DFT results

compound & symmetry & system & method & remark & result \\
\hline
Ru2Si & Pnma & 0.2 at.% excess Ru & RPBE + transition-state theory with r2SCAN vibrations & the same calculation in r2SCAN missed its lab check on diffusion in compounds; a lower path may exist & local Arrhenius slope −k_B ∂ln D/∂(1/T) at 300 °C for net-transport, non-tracer D of Si along c 4.23 eV; log10 of the mass-transport (non-tracer) diffusion coefficient of Si along the c axis in cm²/s at 100 °C -54.9; log10 of the mass-transport (non-tracer) diffusion coefficient of Si along the c axis in cm²/s at 300 °C -35.3; log10 of the mass-transport (non-tracer) diffusion coefficient of Si along the c axis in cm²/s at 400 °C -29.7 \\
yttrium monosilicide (YSi) & Cmcm, orthorhombic & 0.2 at% Y above stoichiometry & r2SCAN + transition-state theory with r2SCAN vibrations & this method missed its lab check on diffusion in compounds; a lower path may exist & activation energy for net-transport (not tracer) diffusion of Si along the b axis at 300 °C 4.12 eV; log₁₀(D_b / cm² s⁻¹) for net Si transport at 100 °C (non-tracer) -56.9; log₁₀(D_b / cm² s⁻¹) for net Si transport at 300 °C (non-tracer) -37.4; log₁₀(D_b / cm² s⁻¹) for net Si transport at 400 °C (non-tracer) -32.0; pre-exponential factor of the net-transport (non-tracer) diffusion coefficient of Si along the b axis 0.07 cm²/s; activation volume of the non-tracer, net-transport diffusivity of Si in the [010] direction 0.93 atomic volumes \\
dinickel silicide (Ni2Si) & Pnma, orthorhombic & 0.2 at% Ni above stoichiometry & PBEsol + transition-state theory with r2SCAN vibrations & the same calculation in r2SCAN missed its lab check on diffusion in compounds; a lower path may exist & activation energy for net-transport (not tracer) diffusion of Si along the b axis at 300 °C 1.64 eV; log₁₀(D_b / cm² s⁻¹) for net Si transport at 100 °C (non-tracer) -28.0; log₁₀(D_b / cm² s⁻¹) for net Si transport at 300 °C (non-tracer) -20.2; log₁₀(D_b / cm² s⁻¹) for net Si transport at 400 °C (non-tracer) -18.1 \\
LuSi & Cmcm & 0.2 at.% excess Lu & r2SCAN + transition-state theory with r2SCAN vibrations & this method missed its lab check on diffusion in compounds; a lower path may exist & E_a of the net-transport (non-tracer) diffusivity of Si along a at 300 °C 3.54 eV; log10 of the mass-transport (non-tracer) diffusion coefficient of Si along the a axis in cm²/s at 100 °C -50.0; log10 of the mass-transport (non-tracer) diffusion coefficient of Si along the a axis in cm²/s at 300 °C -33.3; log10 of the mass-transport (non-tracer) diffusion coefficient of Si along the a axis in cm²/s at 400 °C -28.7; frequency factor D_0 for net Si transport along a (not the tracer value) 0.006 cm²/s; activation volume for net-transport (non-tracer) diffusion of Si along the a axis 0.98 atomic volumes \\
TiSi2 & Cmcm & 0.2 at.% excess Ti & RPBE + transition-state theory with r2SCAN vibrations & the same calculation in r2SCAN missed its lab check on diffusion in compounds; leaves out a mechanism that could be faster; a lower path may exist & E_a of the net-transport (non-tracer) diffusivity of Si along a at 300 °C 0.84 eV; log10 of the mass-transport (non-tracer) diffusion coefficient of Si along the a axis in cm²/s at 100 °C -14.9; log10 of the mass-transport (non-tracer) diffusion coefficient of Si along the a axis in cm²/s at 300 °C -10.8; log10 of the mass-transport (non-tracer) diffusion coefficient of Si along the a axis in cm²/s at 400 °C -9.8 \\
Rh2Si & Pnma, orthorhombic & 0.2 at% Si above stoichiometry & r2SCAN + transition-state theory with r2SCAN vibrations & this method missed its lab check on diffusion in compounds; a lower path may exist & local Arrhenius slope −k_B ∂ln D/∂(1/T) at 300 °C for net-transport, non-tracer D of Si along c 1.39 eV; log10 of the mass-transport (non-tracer) diffusion coefficient of Si along the c axis in cm²/s at 100 °C -24.4; log10 of the mass-transport (non-tracer) diffusion coefficient of Si along the c axis in cm²/s at 300 °C -17.7; log10 of the mass-transport (non-tracer) diffusion coefficient of Si along the c axis in cm²/s at 400 °C -15.9; D_0,c(Si), net-transport diffusivity, not tracer 3e-06 cm²/s; c-axis diffusion activation volume of Si for net transport, not tracer diffusion 0.84 atomic volumes \\
LaSi2 & I41/amd & 0.2 at.% excess La & PBEsol + transition-state theory with r2SCAN vibrations & the same calculation in r2SCAN missed its lab check on diffusion in compounds; leaves out a mechanism that could be faster; a lower path may exist & local Arrhenius slope −k_B ∂ln D/∂(1/T) at 300 °C for net-transport, non-tracer D of Si along c 0.35 eV; log10 of the mass-transport (non-tracer) diffusion coefficient of Si along the c axis in cm²/s at 100 °C -8.6; log10 of the mass-transport (non-tracer) diffusion coefficient of Si along the c axis in cm²/s at 300 °C -6.9; log10 of the mass-transport (non-tracer) diffusion coefficient of Si along the c axis in cm²/s at 400 °C -6.5 \\
pentamolybdenum trisilicide (Mo5Si3) & I4/mcm, tetragonal & 0.2 at% Si above stoichiometry & r2SCAN + transition-state theory with r2SCAN vibrations & this method missed its lab check on diffusion in compounds; a lower path may exist & E_a(Si, ⊥ c, 300 °C) for net transport, non-tracer 5.18 eV; base-10 logarithm of the in-plane (basal) diffusion coefficient of Si for net transport rather than tracer motion, in cm²/s, at 100 °C -69.9; base-10 logarithm of the in-plane (basal) diffusion coefficient of Si for net transport rather than tracer motion, in cm²/s, at 300 °C -46.3; base-10 logarithm of the in-plane (basal) diffusion coefficient of Si for net transport rather than tracer motion, in cm²/s, at 400 °C -39.5; D_0 of Si for net transport (not tracer), ⟂ c 0.2 cm²/s; activation volume of the non-tracer, net-transport diffusivity of Si within the ab plane 0.67 atomic volumes \\
scandium monosilicide (ScSi) & Cmcm, orthorhombic & 0.2 at% Si above stoichiometry & PBEsol + transition-state theory with r2SCAN vibrations & the same calculation in r2SCAN missed its lab check on diffusion in compounds; a lower path may exist & local Arrhenius slope −k_B ∂ln D/∂(1/T) at 300 °C for net-transport, non-tracer D of Si along c 2.53 eV; log10 of the mass-transport (non-tracer) diffusion coefficient of Si along the c axis in cm²/s at 100 °C -40.0; log10 of the mass-transport (non-tracer) diffusion coefficient of Si along the c axis in cm²/s at 300 °C -28.2; log10 of the mass-transport (non-tracer) diffusion coefficient of Si along the c axis in cm²/s at 400 °C -24.8 \\
palladium monosilicide (PdSi) & Pnma, orthorhombic & 0.2 at% Si above stoichiometry & r2SCAN + transition-state theory with r2SCAN vibrations & this method missed its lab check on diffusion in compounds; a lower path may exist & activation energy for net-transport (not tracer) diffusion of Si along the b axis at 300 °C 1.17 eV; log₁₀(D_b / cm² s⁻¹) for net Si transport at 100 °C (non-tracer) -23.4; log₁₀(D_b / cm² s⁻¹) for net Si transport at 300 °C (non-tracer) -17.8; log₁₀(D_b / cm² s⁻¹) for net Si transport at 400 °C (non-tracer) -16.3; pre-exponential factor of the net-transport (non-tracer) diffusion coefficient of Si along the b axis 3e-08 cm²/s; activation volume of the non-tracer, net-transport diffusivity of Si in the [010] direction 0.67 atomic volumes \\
iridium monosilicide (IrSi) & Pnma, orthorhombic & 0.2 at% Ir above stoichiometry & RPBE + transition-state theory with r2SCAN vibrations & the same calculation in r2SCAN missed its lab check on diffusion in compounds; the perfect crystal would probably distort at 0 K; the crystal distorts easily, so it may depend on the cell; may not be converged with the cell's size; a lower path may exist & activation energy for net-transport (not tracer) diffusion of Si along the b axis at 300 °C 1.07 eV; log₁₀(D_b / cm² s⁻¹) for net Si transport at 100 °C (non-tracer) -20.8; log₁₀(D_b / cm² s⁻¹) for net Si transport at 300 °C (non-tracer) -15.7; log₁₀(D_b / cm² s⁻¹) for net Si transport at 400 °C (non-tracer) -14.3 \\